Simulation summary

Task: estimate the LDA result for NbTaS3Te (P3m1).
Answer: E$_f$ -1.0 eV atom⁻¹

Task: estimate the r²SCAN+rVV10 result for MgWS4 (C2/c).
Answer: E$_f$ -0.9 eV atom⁻¹

Task: estimate the PBEsol result for Cu$_2$In (C2/c, No. 15).
Answer: E$_f$ 0.1 eV atom⁻¹
In the lab, Cu2In (η, P63/mmc) shows a formation enthalpy of -24 kJ/mol.

Q: What does SevenNet-l3i5 (machine-learned potential) give for Ca$_3$SeC$_3$ (P$\bar{6}$m2, No. 187)?
A: The E$_f$ is -0.7 eV atom⁻¹.

Q: What does HSE06 give for Ga$_3$BN$_2$P$_2$ (P3m1, No. 156)?
A: The E$_f$ is -0.3 eV atom⁻¹.

Q: What does rVV10 give for SnMoS$_4$ (R3m, No. 160)?
A: The E$_f$ is -0.5 eV atom⁻¹.

Task: estimate the SOGGA result for InAl6Sb3As4 (C2/m).
Answer: E$_f$ -0.1 eV atom⁻¹

Task: estimate the HSE06 result for MnSi$_2$ (P6$_2$22, No. 180).
Answer: E$_f$ 0.2 eV atom⁻¹

Task: estimate the PET-OMAD-S (machine-learned potential) result for Mg$_2$SnSiN$_4$ (I$\bar{4}$, No. 82).
Answer: E$_f$ -0.8 eV atom⁻¹

Q: What does SG4 give for Mg$_5$PdAl (P4/mmm, No. 123)?
A: The E$_f$ is -0.2 eV atom⁻¹.

Q: What does MS1 give for Ge2SnTe2S2 (Cm)?
A: The E$_f$ is -0.1 eV atom⁻¹.

Q: What does PBEsol give for Cu$_3$Ge (I4/mmm, No. 139)?
A: The E$_f$ is 0.0 eV atom⁻¹.